Calculated properties

ZrHfZn4 [F-43m] by DFT (LDA) → density of states within about 0.2 eV of the Fermi energy 1.168 states/eV per atom
Hf1 Pt10 Ta1 [C2/m], -1% biaxial strain parallel to (001) by r2SCAN+D3(BJ) → density of states within about 0.4 eV of the Fermi energy 0.700 states/eV per atom
Al1 Pd2 Pt2 [C2/m], constrained to the Ni₂Pt₂Al lattice by EAM (force field) → min. optical phonon freq. at Γ (imag. as negative) 112.6 1/cm
ordered Ti₂Si₀.₅Sn₀.₅ [C2/m] by WC → density of states within about 0.2 eV of the Fermi energy 0.824 states/eV per atom
Cu2 Mg1 Rh1 [I-4m2] by DFT-PBEsol → cell volume per atom 13.1 Å3/atom
Cl5 Co1 F1 Sn1 [P1] by DFT-HSE06 → calculated energy gap 3.15 eV
Nb3Ru6InGa2 [Immm] by optB88-vdW → density of states within about 0.4 eV of the Fermi energy 0.182 states/eV per atom
Ca2In2O5 [I-42m] by DFT (LDA) (remark: doubtful: it includes the strain energy of another functional's geometry) → formation enthalpy -2.41 eV atom⁻¹
CuC₂NH₂Br [P-1], -1.2% biaxial strain parallel to (010) by r2SCAN+D4 → calculated energy gap 1.03 eV
Ge1 Mg2 Pt2 Si3 Sr2 [C2] by DFT-PBEsol (remark: without LO-TO splitting) → ω_max(Γ) 386 1/cm
Hf1 Sc1 Zr2 [P4/mmm] by DFT-HSE06 → elastic-constant Debye temperature TD 273.6 K
Re1 Rh1 Zr2 [P4/mmm] by MACE-MPA-0 (machine-learned potential) → c44 53.89 GPa, VRH Poisson's ratio 0.329, speed of sound (longitudinal, polycrystalline) 5.171 km/s, polycrystalline transverse sound velocity 2.612 km/s, elastic-constant Debye temperature TD 333.7 K
TiFeCoIn [F-43m] by DFT-PBEsol → formation enthalpy -0.23 eV atom⁻¹
Ge1 Si5 [I-4m2], at 3 gigapascals by DFT-HSE06 → calculated energy gap 1.08 eV
Ag2 Au1 Zn3 [R-3m] by DFT-PBEsol → K0 117 GPa
Al3PAs2 [P63mc] by PET-MAD-S 1.6 (machine-learned potential) → cell volume per atom 22.1 Å3/atom
S2 Se1 Te2 Zn5 [R3m] by PET-OMat-S (machine-learned potential) → formation enthalpy -0.60 eV atom⁻¹
As1 Cd2 Sb3 Sn2 [C2] by HISS → cell volume per atom 32.4 Å3/atom
ordered ZnS₀.₂₅Te₀.₇₅ [Pmm2] by DFT-PBEsol → formation enthalpy -0.47 eV atom⁻¹
La1 Mn1 O6 Sb1 [P312], -3% (10-10) biaxial strain, out-of-plane dimension fixed by DFT-HSE06 → min. optical phonon freq. at Γ (imag. as negative) 119.2 1/cm
CuNO3 [R-3c] by DFT-HSE06 → mass per unit volume 3.861 g/cm^3, mean NN distance 1.449 angstrom, lattice parameter a 4.816 angstrom, c-axis lattice parameter 16.12 angstrom, avg. NN distance at the Cu site (6 neighbors) 2.256 angstrom
K2TaNbO6 [Imm2], +2% biaxial strain in the (010) plane by N12 → orientationally averaged electronic relative permittivity εr,∞ 4.864, static refractive index n(0) averaged over directions 2.205; vs experimental value: KTa0.5Nb0.5O3 (alloy): refractive index 2.275 (film, at 488 nm)
Pd1 Pt1 Si1 [P4/nmm] by DFT-PBEsol → formation enthalpy -0.64 eV atom⁻¹
Ca1 Cd2 Cs2 Te4 [C2/m] by BLYP → mh* (harmonic average over directions) 0.548 mₑ
Cl6 Cs2 In1 Li1 [Fm-3m], at 1 gigapascals by DFT-r2SCAN → calculated energy gap 3.56 eV
Ga1 Ge1 Sb1 [R-3m] by DFT-PBEsol → formation enthalpy 0.00 eV atom⁻¹
TaAl2 [P4/mmm] by DFT-PBEsol → cell volume per atom 20.9 Å3/atom
Ag1 Au1 Hg1 Se1 Si1 Te3 [P1] by DFT-PBEsol → mass per unit volume 7.202 g/cm^3, mean NN distance 2.522 angstrom, lattice parameter a 6.205 angstrom, unit cell dimension b 6.215 angstrom, c-axis lattice parameter 7.357 angstrom, avg. NN distance at the Au site (4 neighbors) 2.683 angstrom
Hf1 S6 Sn1 Zr1 [Cm] by DFT (LDA) → electron effective mass m* 0.57 mₑ
RuB2 [Pmmn], +0.75% shear strain between [001] and [100] by mBEEF → density of states within about 0.2 eV of the Fermi energy 0.185 states/eV per atom, elastic strain energy 0.155 meV per atom, shearing stress (τ) 0.748 GPa
Ba3SiO5 [I4/mcm] by DD-RSH-CAM+SOC → calculated Eg^dir 6.574 eV
AgBiS [Pnma] by PET-OMat-S (machine-learned potential) → G_VRH 6.64 GPa, isotropic Young's modulus in the Voigt–Reuss–Hill (VRH) scheme 18.66 GPa, VRH Poisson's ratio 0.406, speed of sound (longitudinal, polycrystalline) 2.507 km/s, polycrystalline transverse sound velocity 0.999 km/s, elastic-constant Debye temperature TD 109.6 K